Calculated properties

Q: What does HSE12s give for intermetallic CoNi₁₂Ag₃ [P4/mmm] (remark: doubtful: the cells may be in different spin or electronic states, so their differences needn't come from the stated change)?
A: The N(E) within ~0.4 eV of EF is 0.307 states/eV per atom, the degree of spin polarisation around EF is -28.54 % and the largest single-site spin moment (m_max) is 2.088 μB.

Q: What does rev-vdW-DF2 give for Pd2AuMg [P42/mmc]?
A: The N(E) within ~0.4 eV of EF is 0.306 states/eV per atom.

Task: estimate the r2SCAN result for intermetallic YFe₂Al₂ [I4/mmm] (antiferromagnetic order between adjacent (110) planes).
Answer: N(E) within ~0.4 eV of EF 0.677 states/eV per atom, largest single-site spin moment (m_max) 2.444 μB and total energy with respect to the ferromagnetically initialised solution -23.04 meV per Fe atom

Task: estimate the LDA result for intermetallic CuPdAu₇ [P-31c].
Answer: N(E) within ~0.4 eV of EF 0.330 states/eV per atom